Computed values

WC predicts that the (110) surface of MoGeSi in I4mm (slab thickness = 4.6 Å) has a workfunction of 4.33 eV.
r²SCAN+rVV10 predicts that Zn(Li) in LiSrTiH₆ in F4̄3m (1-in-4 replacement) has a total magnetization of the cell of 5 μ_B and a largest local spin magnetic moment μ_spin of 0.669 μ_B.
DFT (PBEsol) gives the (100) surface of D022 VNi₃ (slab thickness = 5.2 Å) a workfunction of 4.74 eV.
DFT (PBE) predicts that Pt(Pd) in MoSi2-type HfPd₂ (1-in-18 replacement) has an electronic density of states near the Fermi level (within about 0.4 eV) of 0.538 states/eV per atom.
DFT (r2SCAN) gives the (100) surface of ordered PdGe₀.₅Si₀.₅ in Pmn2₁ (slab thickness = 7.0 Å) an electronic density of states near the Fermi level (within about 0.2 eV) of 0.340 states/eV per atom.
PBE+D3(BJ) predicts that a freestanding sheet of HfSnSe₃Te in Cm (1-layer) (remark: doubtful) has a workfunction of 5.36 eV.
DFT (r2SCAN) gives In(Cd) in CdMnTi₂O₆ in Pc (1-in-4 replacement) (remark: not the ground state; doubtful: the moment doesn't fit the electron count, so bands are partly filled on this k-mesh) a total magnetization of the cell of 20.26 μ_B and a largest local spin magnetic moment μ_spin of 4.116 μ_B.
DFT (PBE) predicts that K2BrI in P4/mmm has a length of lattice vector a of 4.189 Å, a c-axis length of 8.372 Å, a density of 3.222 g/cm^3, an average nearest-neighbor distance of 3.599 Å and a shortest interatomic contact of 3.571 Å.
DFT (r2SCAN) gives In₃PAsSb in Imm2 an E_f of -0.30 eV/atom.
SCAN gives the (110) surface of ZrCoBi in F4̄3m (slab thickness = 6.6 Å) an E_vac − E_CBM of 4.04 eV.
DFT (PBE) predicts that a thin film exposing the (001) face of FeCo₃ (slab thickness ca. 8 Å, Miller indices {111} in the underlying cubic lattice, Cu substitution at the outermost Fe positions) has a total magnetic moment per atom of 1.23 μB/atom.
DFT (LDA) predicts that NiSi₂ in Fm3̄m (remark: doubtful) has an electronic density of states near the Fermi level (within about 0.4 eV) of 0.327 states/eV per atom.
DFT (PBE) predicts that a thin film exposing the (100) face of Ga₂O₃ (around 12 angstroms thick, outermost gallium swapped out for aluminum) has an E_vac − E_CBM of 4.36 eV.
DFT (PBEsol) gives WMo₂TaN₄ in P6̄m2 an electronic density of states near the Fermi level (within about 0.4 eV) of 0.337 states/eV per atom.
DFT (r2SCAN) predicts that ordered Ta₀.₅Nb₀.₅PO₅ in P4mm has an average volume per atom of 12.0 Å³/atom.
DFT (LDA) predicts that NbH in I4/mmm has an electronic density of states near the Fermi level (within about 0.2 eV) of 0.542 states/eV per atom and an avg. Fermi velocity vF of 4.746 10⁵ m/s.